r²SCAN gives an In atom (bonded to 6 O; 3.50 Å from the defect) at an O vacancy (charge 0; the missing O was bonded to 3 In and 1 Ga; nearest metals Ga at 1.6 Å, In at 1.8 Å, In at 2.4 Å, In at 2.7 Å and In at 3.4 Å) in amorphous In-Ga-Zn oxide (In:Ga:Zn = 3:1:1) (remark: not checked against measurements; a learned potential made the glass; with the core hole its sign may differ) an initial-state In 1s core-level binding energy shift relative to the In average in the defect-free film of 0.03 eV and an In 1s binding energy shift in the initial-state approximation, relative to the same atom without the defect of 0.06 eV.

HSE06 on r2SCAN geometries gives an O atom (bonded to 3 In at 2.08 to 2.11 Å) in amorphous In-Ga-Zn oxide (In:Ga:Zn = 10:1:1) (defect-free, quenched sample 4) (remark: such values missed their lab check; a learned potential made the glass) a C_Q(¹⁷O) of 5.08 MHz.

GGA-PBEsol predicts that the band of the symmetric As-H stretch of AsH2 bonded to Ge (one mode per cell) at the reacting site after the step AsH3(g) + H* → AsH2* + H2(g) (at a surface Ge atom) on H/Ge(111) (in-plane cell area of 1.2 nm²) (remark: the product may have lower forms) has a harmonic frequency ω of 2083 cm⁻¹.

r2SCAN on r2SCAN+rVV10 geometries gives a C atom (bonded to 4 C; C-C 1.51 to 1.54 Å) of gaseous 2,2,6,6-tetramethyl-3,5-heptanedione (enol) (Hthd) (isolated gas-phase molecule) a net Bader charge of the carbon atom in the ground state of 0.09 e and a final-state Bader charge of C, including the core-hole charge of -1.00 e.

HSE06 on r2SCAN geometries predicts that an O atom (bonded to 1 Ga and 2 Zn; 3.58 Å from the defect) at interstitial H (charge +1; as a hydroxyl; nearest metals In at 2.5 Å, Ga at 2.6 Å, Ga at 2.7 Å, Zn at 2.7 Å and In at 3.0 Å) in amorphous InGaZnO4 (remark: such values missed their lab check; a learned potential made the glass) has a C_Q(¹⁷O) of 5.14 MHz.

HSE06//r2SCAN+rVV10 predicts that the removal of one surface atom as H2O(g) on reconstructed fluorinated rutile TiO2(110) surface with terminal and bridging F, after adsorption of 5.2 HF/nm² (surface area of 1.15 nm² per cell) (remark: not checked against measurements; a rebuilt layer, which a real surface needn't reach; an upper bound; sensitive to the slab's thickness) has an energy cost of removal at the easiest site found, with any ligands abstracted from the surface of 1.02 eV.

r2SCAN+rVV10 gives a free-standing (101) film of 3 cation layers cut from polar orthorhombic (Pca21) ZrO2 (polar axis c, bare, faces named by its polarization as cut) (remark: not checked against measurements; the film left that phase as it relaxed, and what it became depends on the search) a half the slab's total excess 2D stress along the 5.06 Å lattice vector (tensile positive) of -1.02 N/m, an excess stress per surface transverse to the 5.06 Å cell edge (positive values tensile) of 2.84 N/m and a magnitude of the shear component of the excess stress per face along the 5.06 Å axis of 0.12 N/m.

r2SCAN-D4//PBE0-D3(BJ) predicts that the gas-phase reaction La(iPr-amd)3 + H2O → La(OH)(iPr-amd)2 + HiPr-amd (iPr-amd: N,N'-diisopropylacetamidinato) (remark: not checked against measurements) has a reaction enthalpy ΔHr at T = 298 K of 17.2 kJ/mol.